Simulation summary

We ran r²SCAN+rVV10 on rescaled rev-vdW-DF2 geometries on a single H dopant replacing a host atom 2.2 Å under the Ir(111) surface (H sits at the side of the vacancy, whose formation is included) (remark: the same calculation in rev-vdW-DF2 missed its lab check on pure metals) and found that its substitution energy (H taken from gaseous ½ H2, Ir returned to solid Ir) is 1.26 eV and its seg. energy (ref. like site at depth 4.4 Å, negative favors this site) is -0.82 eV.

We ran r2SCAN on diffusion of the Ti self-interstitial along the (011) twin boundary in C54 TiSi2 (cell setting with a < b < c) (remark: not checked against measurements; a path might leave an antisite behind) and found that its E$_{m}$ along [100] is 2.23 eV, its E$_{m}$ along [01$\bar{1}$] is 1.13 eV, its minimum migration barrier over directions, relative to the bulk value is 0.05 eV and its migration barrier in the easiest direction minus the bulk's, plus the segregation energy is -1.52 eV.

When a metal with a share of the trapped electrons at an O vacancy (charge 0) in amorphous indium-gallium oxide (1:2 In:Ga) is calculated with r²SCAN ΔSCF (remark: not checked against measurements; a learned potential made the glass; some sites include a lasting rearrangement of the glass), the In 3d core-level shift (CLS) averaged over 8 In sites and referenced to the mean In binding energy in the defect-free film is -0.33 eV, the ΔE$_{B}$(In 3d) relative to the In average in the defect-free film (minimum of 8 In sites) is -0.72 eV, the E$_{b}$(In 3d, highest of 8 In sites) − E$_{b}$(In 3d, defect-free film mean) is 0.01 eV, the dispersion (1 s.d.) of indium 3d core-level shifts among the 8 such sites occupied by indium is 0.24 eV, the mean In 3d binding energy of the 3 sites bound to 3 O minus that of all In atoms in the defect-free film is -0.18 eV and the mean In 3d binding energy of the 4 sites bound to 4 O minus that of all In atoms in the defect-free film is -0.37 eV.

When a free-standing (010) film of 6 cation layers cut from monoclinic (P21/c) ZrO2 (with 3 H2O taken up on each face per 27 Å² cell) is calculated with HSE06 on r²SCAN+rVV10 geometries (remark: not checked against measurements; some molecules are loosely bound and turn easily; sensitive to the arrangement of H), the absolute electrostatic potential energy difference between the vacuum regions on either side of the slab is 0.02 eV and the ionisation potential shift relative to the clean slab (measured from the bulk valence band maximum, averaged over the two faces) is -2.30 eV.

We ran transition-state theory on optB88-vdW//r²SCAN+rVV10 on H2O adsorbed on a full inhibitor layer of ethanol (bound by EtOH + OH* → C2H5O* + H2O; 4.1 per nm²) on amorphous TiO$_{2}$ with 4.1 OH per 100 Å² of surface (at a gas pressure of 10 Pa, in a 1.46 nm² simulation cell) (remark: r2SCAN+rVV10 missed its lab check on layers' densities and losses; one patch of a glass that a learned potential made) and found that its log₁₀ of the equilibrium fractional surface coverage of the undissociated molecule at 250 °C, reactions excluded is -5.4.

We ran r²SCAN+rVV10 on rev-vdW-DF2 geometries on an ordered monolayer of the sulfonic acid C12H26O3S (R-SO3H → RSO3* + ½ H2, R = dodecyl) on bare Mo(110) (4.77 molecules per nm², 1 per cell) (remark: this kind of calculation missed its lab check; such changes were mostly too negative) and found that its change in work function after coating (Δφ) is -3.18 eV.

When the etch step *Hf + *OH + HF(g) + H2O(g) → *Hf-F + H2O(g) + H2O(g) (HF turning OH into H2O, with H2O as the proton's relay) on ($\bar{1}$11) surface of hydroxylated monoclinic HfO$_{2}$, 2.3 bridging and 2.3 terminal OH/nm² (lateral cell area of 1.31 nm²) is calculated with r²SCAN+rVV10, the equilibrium length of the newly formed Hf-F bond in the optimized product structure is 1.93 angstrom.

When gaseous YCl2I⁺ (doublet, cation of: dichloroiodoyttrium) is calculated with ωB97X-D3(BJ), the mode 1 harmonic frequency (6 modes sorted low to high) is 44 cm^-1, the mode 2 harmonic frequency (6 modes sorted low to high) is 72 cm^-1, the mode 3 harmonic frequency (6 modes sorted low to high) is 109 cm^-1, the mode 4 harmonic frequency (6 modes sorted low to high) is 187 cm^-1, the mode 5 harmonic frequency (6 modes sorted low to high) is 374 cm^-1 and the mode 6 harmonic frequency (6 modes sorted low to high) is 430 cm^-1.

When the reaction PH3(g) + CH3* → PH2* + CH4(g) (exchange with a surface group; the molecule's H atom bonds to the surface group's C atom, and the rest of the molecule stays on the surface) at a surface Ga atom on otherwise clean GaP(001)-2×4 with mixed dimers (a neighbouring P bears H, 2.36 nm² cell) is calculated with rev-vdW-DF2//r²SCAN+rVV10 (remark: not checked against measurements), the precursor-state adsorption energy before reaction (negative = bound) is -0.55 eV, the reaction energy from separated reactants to separated products is -0.78 eV, the pre-desorption reaction energy, from separated reactants to adsorbed products is -0.87 eV and the product desorption energy is 0.09 eV.

When the reaction [C2H5S]* + Mo(CO)6 → [C2H5S]Mo(CO)5* + CO at a full inhibitor layer of ethanethiol (bound by EtSH + OH* → C2H5S* + H2O; 4.5 per nm²), less one molecule per cell, on amorphous Al$_{2}$O$_{3}$ with 7.2 OH per 100 Å² of surface (at a gas pressure of 10 Pa, in a 1.11 nm² simulation cell) is calculated with transition-state theory on rev-vdW-DF2//r²SCAN+rVV10 (remark: not checked against measurements; one patch of a glass that a learned potential made; the slab has a lower form; with estimated vibrations), the Arrhenius activation energy at 250 °C, relative to the adsorbed state is 1.31 eV, the log10 of the rate constant from the adsorbed state in s⁻¹ at 250 °C is 0.0, the decadic logarithm of the reverse reaction rate constant, k in s⁻¹, at 250 °C is 6.4 and the log10 of the reactive uptake coefficient at 250 °C is -12.0.

When the gas-phase ion-pair formation e⁻ + Sn(OMe) → Sn⁺ + OCH3⁻ + e⁻ is calculated with B2GP-PLYP-D3(BJ)//ωB97X-D3(BJ) (remark: not checked against measurements), the thermodynamic threshold energy at 0 K is 8.76 eV.

When the initial uptake of tricarbonyl(trimethylenemethane)ruthenium after the inhibitor butanethiol (100 Pa; a layer with a one-molecule gap in each cell wherever it stays) on clean TiN(100) versus amorphous SiO$_{2}$ with a surface OH density of 4.1 per nm² (precursor gas at 10 Pa) is calculated with transition-state theory on rev-vdW-DF2//r²SCAN+rVV10 (no better than guessing on published processes) (remark: this method missed its lab check on sticking probabilities; first steps on ideal surfaces, not a film's selectivity; one patch of a glass that a learned potential made; the limits are for a further step that takes 1 s or no time; the reference surface relaxed to a lower form; the slab has a lower form; this approach missed its lab check on selectivity; uptake on TiN(100) is rough), the lower limit of log10(uptake rate on TiN(100) / uptake rate on SiO$_{2}$) at 250 °C is -22.7, the lower limit of log10(uptake rate on TiN(100) / uptake rate on SiO$_{2}$) at 350 °C is -19.1, the upper bound of the log10 uptake-rate ratio of TiN(100) to SiO$_{2}$ at 250 °C is -20.3 and the upper bound of the log10 uptake-rate ratio of TiN(100) to SiO$_{2}$ at 350 °C is -15.1.

We ran PBEsol on Mo randomly substituted for Si in tetragonal pentamolybdenum trisilicide (space group I4/mcm) (Si-site fraction 17%, overall site fraction 6.2/100) and found that its shortest Si–Si distance is 2.39 angstrom, its minimum interatomic distance r$_{min}$ for Si-Mo pairs is 2.42 angstrom and its shortest Mo–Mo distance is 2.36 angstrom.

When the reaction Ta(NMe2)5 → C10H29N5Ta* + H* (by C-H scission, with the H going to the surface's N; Ta(NMe2)5 = pentakis(dimethylamido)tantalum) on clean (100)-oriented TiN surface (lateral cell area: 1.16 nm²) is calculated with RPBE//r²SCAN+rVV10 (remark: r2SCAN+rVV10 missed its lab check on barriers; crowded by its periodic images), the activation energy from the adsorbed state is 1.16 eV and the E$_{TS}$ − E(separated reactants) is 3.49 eV.

When a Ga atom (bonded to 5 O; 3.72 Å from the defect) at interstitial H (charge -1; as H on metal; nearest metals Ga at 1.6 Å, Ga at 2.3 Å, Zn at 2.6 Å, Zn at 3.1 Å and Zn at 3.3 Å) in a-In–Ga–Zn–O with cation ratio In:Ga:Zn = 1:3:6 is calculated with r2SCAN (remark: such values missed their lab check; a learned potential made the glass; usually not the lowest form at this charge), the gallium-71 quadrupolar coupling C_Q is 14.8 MHz and the η$_{Q}$ is 0.34.

When an In atom (neighbours O at 2.07, 2.07, 2.11, 2.12 and 2.32 Å; nearest metal Zn at 2.96 Å; 5.73 Å from the defect) at an O vacancy holding one H (charge 0; as H on metal; the missing O was bonded to 2 In and 2 Zn; nearest metals In at 2.1 Å, Zn at 2.4 Å, In at 2.4 Å, Zn at 2.6 Å and Ga at 4.1 Å) in amorphous InGaZnO4 of low density (5.24 g/cm³) is calculated with HSE06 on r²SCAN geometries (remark: not checked against measurements; a learned potential made the glass; this method's Ga and In couplings were 30 to 70% too small in two measured radicals; the isotropic part lacks core polarization; this form is never the stable one in HSE06), the ¹¹⁵In isotropic hyperfine coupling constant is 79.6 MHz, the ¹¹⁵In hyperfine coupling tensor principal component (smallest in magnitude) is 77.0 MHz, the ¹¹⁵In HFCC (intermediate-magnitude principal component) is 77.4 MHz and the strongest principal hyperfine coupling to the indium-115 nucleus is 84.6 MHz.